DFT results

formula & symmetry & case & method & remark & result \\
\hline
HfO4Zr & Pc & F_O-Mg_Hf, polar orthorhombic phase, Hf and Zr in alternate (001) planes, charge 0, spin 1/2, on the O site with 1 Hf and 2 Zr at a mean 2.11 Å, about C1 symmetry, nucleus: Hf with 7 O at 2.02 to 2.26 Å, 2.26 Å from the atom with the most spin & DD-PBE0 on HSE06 geometries & this charge is never the stable one & net spin within the atom's Voronoi cell -0.011 electrons \\
amorphous mixed oxide of indium, gallium and zinc in the atomic proportions 5:1:3 & - & O atom (bonded to 2 In and 2 Zn; 2.80 Å from the defect) at an O vacancy (charge +2; the missing O was bonded to 2 In and 2 Zn; nearest metals In at 2.1 Å, Zn at 2.4 Å, In at 2.5 Å, Zn at 2.7 Å and Zn at 2.9 Å) & r2SCAN & such values missed their lab check; a learned potential made the glass; includes a lasting rearrangement of the glass & ¹⁷O quadrupole coupling constant (C_Q) 2.31 MHz; quadrupole asymmetry parameter η 0.83 \\
4-atom bismuth nucleus on the surface of monolayer WSe2 & - & most stable horizontal arrangement & r2SCAN+rVV10 & the flat form isn't level & Hirshfeld-partitioned net spin moment on the supported cluster 0.1 μB \\
Si(001)-(2×1):H surface, apart from the reacting sites & - & reaction AsHC(CH3)3* → AsH2* + CH2C(CH3)2(g) (β-hydride elimination; the group's β H atom goes to the As atom that bore the alkyl) at the two atoms of one dimer (Si-AsHC(CH3)3 and Si-H), 2.36 nm² simulation cell & r2SCAN+rVV10 & not checked against measurements; a lower path may exist; a spin crossing wasn't calculated; a structure isn't fully relaxed; the saddle may be that of another motion & E_a 2.15 eV; reverse reaction barrier relative to the adsorbed product state 1.22 eV \\